Simulation summary

- CuO (P21/c): r2SCAN+U+rVV10 magnetic moment per atom 0.00 μ_B/atom
- triclinic magnesium manganese titanium nitride (Mg₃Mn₂Ti₅N₁₀) (P-1): r2SCAN magnetic moment per atom 0.00 μ_B/atom
- rhombohedral zirconium telluride (Zr₄Te₉) (R-3m): r2SCAN+rVV10 magnetic moment per atom 0.00 μ_B/atom
- PbV2O6 (C2/m): r2SCAN magnetic moment per atom 0.00 μ_B/atom
- cubic sodium aluminum vanadium oxide (Na₃Al₂V₃O₁₂) (Ia-3d): r2SCAN+U magnetic moment per atom 0.00 μ_B/atom
- orthorhombic nickel hafnium tungsten oxide (NiHfW₃O₁₂) (Pna2₁): HSE06 magnetic moment per atom 0.00 μ_B/atom
- cubic Hf-Ga compound Hf₄Ga₃ (I-43d): r2SCAN (remark: the magnetic order is undecided) magnetic moment per atom 0.15 μ_B/atom
- monoclinic lithium bismuth sulfide (Li₇BiS₂) (C2/m): r2SCANh magnetic moment per atom 0.00 μ_B/atom
- triclinic terbium iridium iodide (Tb₆IrI₁₀) (P-1): r2SCAN+rVV10 (remark: 4f moments left out; the magnetic order is undecided) magnetic moment per atom 0.06 μ_B/atom
- tetragonal potassium lithium aluminum arsenide (K₂LiAlAs₂) (P-4m2): r2SCAN+rVV10 magnetic moment per atom 0.00 μ_B/atom
- trigonal RbB₅C (P3₁): r2SCAN+rVV10 magnetic moment per atom 0.00 μ_B/atom
- monoclinic Ga₂NH₂F₅ (C2): r2SCAN magnetic moment per atom 0.00 μ_B/atom
- trigonal beryllium zirconium telluride (BeZrTe) (P-3m1): r2SCAN+rVV10 magnetic moment per atom 0.00 μ_B/atom
- BaSnSi5N8 (Cm): HSE06 magnetic moment per atom 0.00 μ_B/atom
- orthorhombic Na-Hf-Ta-Bi compound NaHf₂Ta₄Bi₂ (Pmmm): r2SCAN magnetic moment per atom 0.00 μ_B/atom
- β-AlPt: r2SCAN magnetic moment per atom 0.00 μ_B/atom
- MgCdS2 (I-42d): r2SCAN magnetic moment per atom 0.00 μ_B/atom
- trigonal cerium indium oxide (Ce₆InO₁₂) (P-3m1): r2SCAN (remark: the magnetic order is undecided) magnetic moment per atom 0.05 μ_B/atom
- Ga2ZrSn4O13 (P2/m): HSE06 magnetic moment per atom 0.00 μ_B/atom
- monoclinic Sn₃₇Ni₂₀La₁₆Ba₄Sb₃ (Cm): r2SCAN magnetic moment per atom 0.00 μ_B/atom
- β1-NiZn (P4/mmm): r2SCAN magnetic moment per atom 0.00 μ_B/atom
- ZrTe2O8 (P2/c): r2SCAN magnetic moment per atom 0.00 μ_B/atom
- tetragonal HgCuAgGeS₄ (I-4): HSE06 magnetic moment per atom 0.00 μ_B/atom
- Mg6GeO8 (Fm-3m): r2SCAN magnetic moment per atom 0.00 μ_B/atom